Hg2Pb5S4Se3 (R3m, #160) was studied in DFT-PBEsol, where its heat of formation equals -0.40 eV/atom.
Ti4O2PSe (P-6m2) was studied in DFT-HSE06 (remark: doubtful: it includes the strain energy of another functional's geometry), where its heat of formation equals -1.67 eV/atom.
Within DFT-PBEsol, the Ca-Sc-Zn-Ga compound CaScZnGa (F-43m, #216) is found to have a heat of formation of -0.38 eV/atom.
Within DFT-HSE06, the Sr-Pt-Cu compound SrPt3Cu2 (P6/mmm, #191) is found to have a heat of formation of -0.60 eV/atom.
ordered In0.625Ga0.375As (R3m, #160) was studied in PET-OMAD-S (machine-learned potential), where its heat of formation equals -0.22 eV/atom.
Within r2SCAN+rVV10, Be3CdSeTe3 (R3m, #160) is found to have a heat of formation of -0.47 eV/atom.
Ta2Nb2Ru (I4/mmm) was studied in DFT-r2SCAN, where its heat of formation equals -0.25 eV/atom.
Within DFT-r2SCAN, B2Al4Sb5As (P3m1, #156) is found to have a heat of formation of 0.03 eV/atom.
CdBeSSe (P-4m2, #115) was studied in DFT-r2SCAN, where its heat of formation equals -0.85 eV/atom.
the W-Pt-Cu compound WPtCu (P4/nmm, #129) was studied in PET-OMat-S (machine-learned potential), where its heat of formation equals -0.15 eV/atom.
calcite LuBO3 was studied in MS1, where its heat of formation equals -3.18 eV/atom.
Within DFT-r2SCAN, the tantalum gallium silicide Ta2GaSi (R3m, #160) is found to have a heat of formation of 0.01 eV/atom.
the cadmium mercury zinc telluride CdHg2Zn2Te5 (I-4m2, #119) was studied in DFT (LDA) (remark: doubtful: it includes the strain energy of another functional's geometry), where its heat of formation equals -0.23 eV/atom.
Within PET-MAD-S 1.6 (machine-learned potential), Ca2Cu4Se3S (Cm, #8) is found to have a heat of formation of -1.01 eV/atom.
In5Al3P5As3 (P3m1, #156) was studied in PET-OMAD-S (machine-learned potential), where its heat of formation equals -0.28 eV/atom.
Within r2SCAN+rVV10, the Zn-Rh-Ga compound Zn3RhGa2 (Immm, #71) is found to have a heat of formation of -0.18 eV/atom.
Within PET-OMat-S+D3(BJ) (machine-learned potential), Sn3Pt2S8Se2 (P3m1, #156) is found to have a heat of formation of -0.48 eV/atom.
the Ag-Au-Sn compound Ag2Au3Sn (P1, #1) was studied in r2SCAN+SOC, where its heat of formation equals -0.04 eV/atom.
AgC2S2O6F6 (P-1) was studied in DFT (LDA) (remark: doubtful: it includes the strain energy of another functional's geometry), where its heat of formation equals -1.42 eV/atom.
GaSc2BP4 (Pm, #6) was studied in rev-vdW-DF2 (remark: doubtful: it includes the strain energy of another functional's geometry), where its heat of formation equals -0.57 eV/atom.
Within DFT-HSE06, HgCd2S2Se (R3m) is found to have a heat of formation of -0.61 eV/atom.
the La-Sc-In compound LaScIn4 (P6/mmm, #191) was studied in DFT (LDA), where its heat of formation equals -0.48 eV/atom.
Within AM05, BaRhGeSi2 (I4mm, #107) is found to have a heat of formation of -0.64 eV/atom.
vacancy-ordered double perovskite Cs2HfI6 was studied in PET-MAD-S 1.6 (machine-learned potential), where its heat of formation equals -1.63 eV/atom.
Within DFT-PBEsol, the In-Zn compound InZn2 (R-3m, #166) is found to have a heat of formation of 0.20 eV/atom.
Within revTPSS, the La-Rh compound La2Rh (R-3m, #166) (remark: doubtful: it includes the strain energy of another functional's geometry) is found to have a heat of formation of -0.40 eV/atom.
the barium calcium zinc phosphide BaCaZnP2 (Cmc2_1, #36) was studied in SCAN (remark: doubtful: it includes the strain energy of another functional's geometry), where its heat of formation equals -1.13 eV/atom.
the Y-Ni-In compound YNi4In (F-43m, #216) was studied in DFT-PBEsol, where its heat of formation equals -0.41 eV/atom.
HgBe4SSe4 (R3m, #160) was studied in DFT-r2SCAN, where its heat of formation equals -0.76 eV/atom.
the strontium iridium germanide Sr2Ir3Ge (R-3m, #166) was studied in vdW-DF-cx (remark: doubtful: it includes the strain energy of another functional's geometry), where its heat of formation equals -0.38 eV/atom.
Within PET-OMat-S (machine-learned potential), Ba4SnSiS8 (Pm) is found to have a heat of formation of -1.52 eV/atom.
the Ta-Ir-Pt-Ni compound TaIrPtNi (Pmmm, #47) was studied in DFT-HSE06, where its heat of formation equals -0.65 eV/atom.